## CSi5 (space group No. 155), +1% biaxial strain in (0001), no Poisson relaxation
GFN1-xTB (tight binding) results
energy relative to the unstrained cell: 2.737 meV/atom
mean in-plane stress, positive in tension: 2.449 GPa

## MgHgZnCdS4 (space group No. 8)
DFT (PBEsol) results
volume: 22.8 Å³ per atom

## V2W3O12 (space group No. 60)
hybrid DFT (HSE06) results
calculated band gap: 2.46 eV

## FrAg2CuTe2 (space group C2/m)
DFT (PBEsol) results
lowest optical phonon at the zone centre (negative if imaginary): 34.10 cm⁻¹

## SiSb4Te7 (space group P-3m1)
rev-vdW-DF2 results
energy of formation: -0.08 eV per atom

## C6H17SbN2O5 (space group No. 2)
r2SCAN+D3(BJ) results
energy of formation: -0.46 eV per atom

## NaSrSb (space group No. 194)
rSCAN results
calculated band gap: 0.21 eV

## HfFePd6 (space group P4/mmm)
hybrid DFT (HSE06) results
remark: not the ground state; doubtful: it includes the strain energy of another functional's geometry
energy of formation: -0.71 eV per atom

## Li2ZnTi3O8 (space group No. 198), ε_biax = -0.8% in the (001) plane
r2SCAN50 results
calculated band gap: 8.44 eV

## C2H3AuClN (space group No. 11), at 1.5 GPa
rVV10 results
calculated smallest direct gap: 3.145 eV

## Gd3SbO7 (space group No. 63)
hybrid DFT (HSE06) results
net moment: 1.91 μB per atom

## AlBiS (space group Cmc21), -3% biaxial strain in the (001) plane
DFT (r2SCAN) results
volume: 26.3 Å³ per atom